Computed values

| compound | space group | system | method | result |
|---|---|---|---|---|
| interstitial F at the (101) twin boundary in C54 TiSi2 | - | 2.49 solute atoms per nm², with a the shortest axis and c the longest | r2SCAN | nearest-neighbor F-Si distance (shortest) 1.71 Å; nearest-neighbor F-Ti distance (shortest) 2.28 Å; normal expansion relative to the clean grain boundary 0.25 Å |
| TaSi2 | P6222 | F trapped at a vacancy of Si, F next to 1 Si and 1 Ta | r2SCAN | shortest F-Si interatomic distance 1.81 Å; shortest F-Ta interatomic distance 2.28 Å; distance from F to the nearest ideal Si lattice site (vacant) 0.98 Å |
| hexagonal Pd<sub>2</sub>Si | P-62m, no. 189 | interstitial F atom (F<sub>i</sub>), lowest-energy site, F coordinated by 1 Si | r2SCAN | shortest F-Si interatomic distance 1.70 Å; shortest distance from F to any Si site of the undistorted host lattice 1.10 Å |
| F_i at the (110) twin boundary in NiSi (MnP structure) | - | 1.47 at/nm² of solute | r2SCAN | nearest-neighbor F-Si distance (shortest) 1.66 Å; nearest-neighbor F-Ni distance (shortest) 2.41 Å; Bader partial charge on the F solute -0.94 e; normal expansion relative to the clean grain boundary 0.22 Å |